When GeHf2C3 (space group P3m1) is calculated with DFT-PBEsol, the E_f is 0.02 eV atom⁻¹.

We ran DFT (LDA) on Rh7In (space group Fm-3m) and found that its E_f is -0.07 eV atom⁻¹.

Experiment gives MgH2 (P42/mnm) a formation enthalpy of -75.3 kJ/mol (298.15 K). When α-magnesium hydride (space group P42/mnm) is calculated with DFT-r2SCAN, the E_f is -0.27 eV atom⁻¹.

When Cd5SSe3Te (space group R3m) is calculated with vdW-DF3-opt1, the E_f is -0.52 eV atom⁻¹.

When TiNb2Mo3 (space group Cmmm) is calculated with PET-OMat-S (machine-learned potential), the E_f is -0.06 eV atom⁻¹.

When Si2C3 (space group C2/m) is calculated with DFT-HSE06, the E_f is 0.63 eV atom⁻¹.

We ran r2SCAN+SOC on K2CdGeSe4 (space group I-4) and found that its E_f is -0.94 eV atom⁻¹.

When Cu2Au2Ag (space group C2/c) is calculated with DFT-r2SCAN, the E_f is -0.01 eV atom⁻¹.